Calculated properties

Ge₄Te₃Se, two-dimensional structure by LDA => E_mix (reference: GeSe and GeTe sheets of the same type) 9.719 meV atom⁻¹
Ge4TeSe3, sheet by PW91 (remark: doubtful: it includes the strain energy of another functional's geometry) => E_mix (reference: GeSe and GeTe sheets of the same type) 9.723 meV atom⁻¹